According to r²SCAN+rVV10, the (110) ordered Mg₀.₂₅Cd₀.₇₅Te surface [P4̄3m, No. 215] (Cd₂Te₂ termination above MgCdTe₂, from the bulk band edges) has an electron affinity χ of 4.12 eV.

According to DFT-HSE06, the (001) copper magnesium tin selenide surface [I4̄, No. 82] (Cu (out of CuSn) termination above 2 Se, from the bulk band edges) has an electron affinity χ of 5.65 eV.

At the DFT-HSE06 level, the (111) trimagnesium dinitride surface [Ia3̄, No. 206] (3 Mg termination above 3 Mg and 6 Mg, from the bulk band edges) shows an electron affinity χ of 1.33 eV.

At the DFT-HSE06 level, the (001) CuCrHfS₄ surface [Imma, No. 74] (Hf₂S₄ termination above Cu, from the bulk band edges) shows an electron affinity χ of 4.75 eV.

According to DFT-HSE06, the (10-10) surface of rhombohedral CsGeCl3 [R3m] (ending in Cl over CsGe, from the bulk band edges) has an electron affinity χ of 2.93 eV.

According to DFT-HSE06, the (010) surface of Ag2GeSeS2 [Cmc21] (ending in Ag2Se over Ge, from the bulk band edges) has an electron affinity χ of 4.70 eV.

At the DFT-HSE06 level, the (011) dirubidium pentasulfide surface [P2₁2₁2₁, No. 19] (a half layer of S termination above Rb₂S₂, from the bulk band edges) shows an electron affinity χ of 2.20 eV.

At the DFT-r2SCAN level, the (100) BaMg₂Ti₂O₇ surface [Imm2, No. 44] (BaMg₂Ti₂O₇ termination above BaMg₂Ti₂O₇, from the bulk band edges) shows an electron affinity χ of 2.36 eV.